DFT results

| crystal | system | functional | remark | result |
|---|---|---|---|---|
| inward diffusion of C at the Si-terminated PtSi(011) surface | axes b < a < c, 1.3 C atoms/nm², from its most stable site on the surface to that up to 2.37 Å deep | rev-vdW-DF2 + harmonic transition-state theory | not checked against measurements; the saddle leads to a state with a displaced host atom | log₁₀[k(200 °C)/s⁻¹] -0.8; log₁₀[k(300 °C)/s⁻¹] 1.5; log₁₀[k(400 °C)/s⁻¹] 3.2 |
| diffusion of subsurface F toward the Al/Co-terminated CoAl(110) surface | θ_F = 1.5 nm⁻², IS: lowest subsurface minimum at depth ≤ 2.15 Å, FS: lowest on-surface minimum | RPBE + harmonic transition-state theory on rescaled rev-vdW-DF2 geometries and vibrations | not checked against measurements | log₁₀[k(200 °C)/s⁻¹] 12.7; log₁₀[k(300 °C)/s⁻¹] 12.8; log₁₀[k(400 °C)/s⁻¹] 12.8 |
| diffusion of subsurface F toward the stepped Mo(321) surface | θ_F = 1.8 nm⁻², IS: lowest subsurface minimum at depth ≤ 2.15 Å, FS: lowest on-surface minimum | BEEF-vdW + harmonic transition-state theory on rescaled rev-vdW-DF2 geometries and vibrations | not checked against measurements; a host atom moved far off its site | log₁₀[k(200 °C)/s⁻¹] 8.9; log₁₀[k(300 °C)/s⁻¹] 9.5; log₁₀[k(400 °C)/s⁻¹] 10.0 |
| gas-phase reaction SiCl3CH3 → SiCl2CH2 + HCl | - | transition-state theory on PBE0-D3(BJ) with Lindemann falloff | the same calculation in ωB97M-V missed its lab check on main-group rates; the saddle lies below the separated products | log10 k (s⁻¹) at 300 °C in 100 Pa N2 -16.6 |